With r2SCAN+rVV10, we obtain for Cs3Hg2MnCl9 (P-3m1) a modulus of elasticity in shear of 16 GPa and a Young modulus of 42 GPa.
Calculations on Nb5W4 (I4/mmm) with r2SCAN yield a modulus of elasticity in shear of 63 GPa and a Young modulus of 174 GPa.
Calculations on Th2OsI (R-3m) with r2SCAN+rVV10 yield a modulus of elasticity in shear of 16 GPa and a Young modulus of 45 GPa.
Calculations on NdMgCu4 (F-43m) with r2SCAN yield a modulus of elasticity in shear of 40 GPa and a Young modulus of 105 GPa.
With r2SCAN, we obtain for Tb3GaO6 (Cmc2_1) a modulus of elasticity in shear of 68 GPa and a Young modulus of 178 GPa.
Calculations on FeRh3Sb8 (P2/m) with r2SCAN yield a modulus of elasticity in shear of 54 GPa and a Young modulus of 137 GPa.
Calculations on RbMo3Se3 (P6_3/m) with r2SCAN yield a modulus of elasticity in shear of 19 GPa and a Young modulus of 48 GPa.
With r2SCAN+rVV10, we obtain for CdZr(AsO4)2 (C2/m) a modulus of elasticity in shear of 38 GPa and a Young modulus of 96 GPa.
With r2SCAN+U, we obtain for ZnNi8Co3(PO4)8 (P1) a modulus of elasticity in shear of 56 GPa and a Young modulus of 143 GPa.
With r2SCAN, we obtain for Pd3CuGa (Cmmm) a modulus of elasticity in shear of 47 GPa and a Young modulus of 130 GPa.
With r2SCAN, we obtain for Ga7Ru(BF4)8 (P1) a modulus of elasticity in shear of 5 GPa and a Young modulus of 14 GPa.
Calculations on LaYMn4Si4 (P4/mmm) with r2SCAN yield a modulus of elasticity in shear of 69 GPa and a Young modulus of 164 GPa.
Calculations on Co13Cu2 (P-1) with r2SCAN yield a modulus of elasticity in shear of 80 GPa and a Young modulus of 212 GPa.
With r2SCAN+U+rVV10, we obtain for NiNb2O6 (C2/c) a modulus of elasticity in shear of 26 GPa and a Young modulus of 66 GPa.
Calculations on Hf2CuAs (P21/m) with r2SCAN yield a modulus of elasticity in shear of 88 GPa and a Young modulus of 222 GPa.
With PBEsol, we obtain for MgHf3Fe8 (R3m) a modulus of elasticity in shear of 86 GPa and a Young modulus of 223 GPa.